Computed values

According to r2SCAN, CFO<sub>3</sub>RbSr (P-6m2, #187) has a Kurtz–Perry effective second-harmonic generation coefficient d<sub>KP</sub> of 1.38 pm/V, a maximum second-order NLO coefficient d for co-polarized fundamental and SH waves of 2.00 pm/V and a Miller coefficient of 0.613 pm/V. According to HSE06, the Ni 2p3/2 core level of InLa<sub>2</sub>Ni<sub>2</sub> (P4/mbm, #127) has a XPS binding energy referenced to E<sub>F</sub> of 849.94 eV. According to r2SCAN, magnesium nickel hydride (C2/c, #15) has an rms displacement u<sub>rms</sub> of Mg along [100] at T = 298 K of 0.114 Å, a r.m.s. amplitude of vibration of magnesium parallel to the b axis at 298 K of 0.103 Å, a r.m.s. amplitude of thermal vibration of Mg along the c-axis at T = 298 K of 0.107 Å, an rms displacement u<sub>rms</sub> of Ni along [100] at T = 298 K of 0.084 Å, a r.m.s. amplitude of vibration of nickel parallel to the b axis at 298 K of 0.082 Å and a r.m.s. amplitude of thermal vibration of Ni along the c-axis at T = 298 K of 0.081 Å. According to r2SCAN, RhTi (P4/mmm, #123) has a percent expansion of the a axis for 1% volume expansion of 0.35 and a percentage change in lattice constant c for a volume change of 1% of 0.31.